Computed values

## amorphous InGaZnO4 of low density (4.75 g/cm³), O atom (bonded to 1 Ga and 2 Zn; 3.75 Å from the defect) at an O vacancy (charge +2; the missing O was bonded to 1 In, 1 Ga and 1 Zn; nearest metals In at 2.3 Å, Zn at 2.4 Å, Ga at 2.7 Å, Zn at 2.9 Å and Zn at 3.5 Å)
LAK on r2SCAN geometries results
remark: such values missed their lab check; a learned potential made the glass; includes a lasting rearrangement of the glass
quadrupole coupling C_Q of ¹⁷O: 4.40 MHz

## amorphous SiO2 with 4.1 OH per nm², etch step (*O)3SiF + HCl(g) → (*O)2SiClF + *OH (HCl breaking the Si-O back bond), at a site where one Si atom starts bonded to F at 1.58, O at 1.60, O at 1.61, O at 1.63 Å, 1.45 nm² cell
transition-state theory on ωB97M-V//r2SCAN+rVV10 with a CCSD(T) cluster correction results
remark: r2SCAN+rVV10 missed its lab check on barriers; one patch of a glass that a learned potential made; one site of one small amorphous model; the reference surface relaxed to a lower form; the surface is metastable, as it has a lower form
log10 of the rate of crossing the barrier in s⁻¹ (from the gas at 1 Torr, per free site, 25 °C): -19.2
log10 of the rate of crossing the barrier in s⁻¹ (from the gas at 1 Torr, per free site, 250 °C): -10.0
log10 of the rate of crossing the barrier in s⁻¹ (from the gas at 1 Torr, per free site, 600 °C): -5.1
log10 of the rate constant of crossing the barrier in s⁻¹ (from the adsorbed state, 25 °C): -12.9
log10 of the rate constant of crossing the barrier in s⁻¹ (from the adsorbed state, 250 °C): -2.2

## H2O* → OH* + H* on Ru(10-15) precovered with 13.3 O/nm², slab area 1.35 × 10⁻¹⁴ cm² per cell
RPBE//rev-vdW-DF2 results
remark: the layer rearranges into a higher form than its reference, and a lower one may exist; the barrier may be too high, as the path starts above the reactants' lowest state; the search may have missed a lower arrangement of the layer
reverse activation barrier from the separately adsorbed products: 0.47 eV